SrAg2TeSe4 in #74 by r²SCAN+rVV10 -> density of states at the Fermi level 0.21 per eV per atom
SmSbO4 (samarium orthoantimonate) in #14, Sb-121 Mossbauer data by r2SCAN meta-GGA -> Sb isomer shift δ (vs. InSb) 8.13 mm/s, signed quadrupole coupling constant (QCC) of Sb -2.90 mm/s, V_zz(Sb) 6.60 ×10²¹ V/m², EFG asymmetry (Sb) 0.31
PtBi2 (platinum dibismuthide) in #58 by r²SCAN+rVV10 -> avg. Bader vol. (Pt) 24.3 Å^3, avg. Bader vol. (Bi) 27.5 Å^3
La3MnPt8 in #160 by r2SCAN meta-GGA -> electronic density of states N(E_F) with SO coupling 0.48 per eV per atom, E_coh (SOC) 5.64 eV atom⁻¹
Nb2W6Mo3 in #12 by r2SCAN meta-GGA -> optical reflectivity R at 450 nm 56 %, optical reflectivity R at 550 nm 58 %, optical reflectivity R at 633 nm 60 %, optical reflectivity R at 650 nm 61 %
CdTaO3F in #11 by r²SCAN + SOC -> valence-band spin-splitting energy 0.00 meV, k-linear spin-splitting coefficient of the valence band 0.00 eV Å, conduction-band spin splitting Δ_c 0.00 meV, spin-splitting coefficient α for conduction electrons 0.00 eV Å
Y6MnS8 in #225 by r2SCAN meta-GGA -> Y 4d orbital occupancy per atom 2.1, Mn 3d orbital occupancy per atom 5.3, normalized first moment of the occupied Mn 3d projected density of states about E_F -4.30 eV, S 3p orbital occupancy per atom 4.7, normalized first moment of the occupied S 3p projected density of states about E_F -4.99 eV
TiTa2Al2 in #127 by r2SCAN meta-GGA -> partial DOS of Ti 3d states at E_F per eV and Ti atom 0.87, partial DOS of Ta 5d states at E_F per eV and Ta atom 0.80, partial DOS of Al 3p states at E_F per eV and Al atom 0.073
Hf2FeCo in #225 by r2SCAN meta-GGA -> elastic shear modulus 82.6 GPa, Young's modulus of elasticity 211 GPa, lateral contraction ratio ν 0.28, mass per unit volume 12.5 g/cc, bulk modulus under hydrostatic loading 157 GPa, Ranganathan–Ostoja-Starzewski anisotropy index 0.11
CaMgAu6 in #25 by r2SCAN meta-GGA -> Au 5d orbital occupancy per atom 9.8, normalized first moment of the occupied Au 5d projected density of states about E_F -4.50 eV
La2NiRu in #38 by r2SCAN meta-GGA -> ΔE_f -0.23 eV atom⁻¹
Ag2Bi in #227 by r2SCAN meta-GGA -> minimum Ag–Ag interatomic distance 2.84 Å, nearest-neighbour bond length d(Ag–Bi) 3.33 Å
Li2CdUS4 in #10 by r2SCAN meta-GGA -> effective density of states for holes at T = 300 K 1.4e+20 per cm³, VB1–VB2 splitting in the spin channel of the VBM 0.47 eV, absolute VBM↑–VBM↓ separation 1.34 eV
Mn6Co5Ge in #65 by r2SCAN meta-GGA -> density of states at the Fermi level 0.56 per eV per atom
NbVAl2 in #123 by r2SCAN meta-GGA -> ΔE_f -0.33 eV atom⁻¹
Hf4ZnAl in #12 by r2SCAN meta-GGA -> abs. cross section per particle volume (small sphere in water, 400–700 nm) 11 μm²/μm³, abs. cross section per particle volume (small sphere in water, 700–1350 nm) 4.4 μm²/μm³
double perovskite Sr2TmRuO6 by r2SCAN meta-GGA -> V_zz(Sr) -4.13 ×10²¹ V/m², EFG asymmetry (Sr) 0.55, absolute value of the nuclear quadrupole coupling constant of strontium 30.5 MHz, max. NQR freq. (Sr) 4.95 MHz, V_zz(Ru) 0.40 ×10²¹ V/m², EFG asymmetry (Ru) 0.98
Y3CSb in #127, Sb-121 Mossbauer data by r2SCAN meta-GGA -> Sb isomer shift δ (vs. InSb) 1.81 mm/s, signed quadrupole coupling constant (QCC) of Sb -3.81 mm/s, V_zz(Sb) 8.69 ×10²¹ V/m², EFG asymmetry (Sb) 0.17
Ni2CuIn in #139 by r2SCAN meta-GGA -> hyperbolic bandwidth 0.00 eV, average imaginary part of the interband relative permittivity (800–2500 nm) 24
V4ZnAl in #123 by r2SCAN meta-GGA -> minimum V–V interatomic distance 2.56 Å, nearest-neighbour bond length d(V–Zn) 2.64 Å, nearest-neighbour bond length d(V–Al) 2.70 Å
LaCu2AlGe in #129 by r2SCAN meta-GGA -> intraband plasma frequency 4.74 eV, RMS Fermi velocity 6.21 ×10⁵ m/s, ρ_0 × λ 14.9 ×10⁻¹⁶ Ω m², minimum plasma frequency 4.22 eV, Drude plasma energy (maximum over directions) 4.98 eV, resistivity scaling figure of merit ρλ for the best axis 13.3 ×10⁻¹⁶ Ω m²
Ba2YUS6 in #14 by r²SCAN+rVV10 -> cell volume per atom 27.2 A^3/atom
Ti6C2O2N in #12 by r2SCAN meta-GGA -> cell volume per atom 10.6 A^3/atom
Ti5NbNi4 in #123 by r2SCAN meta-GGA -> imaginary part of the dielectric constant due to interband transitions at 3 eV 19, imaginary part of the dielectric constant due to interband transitions at 5 eV 11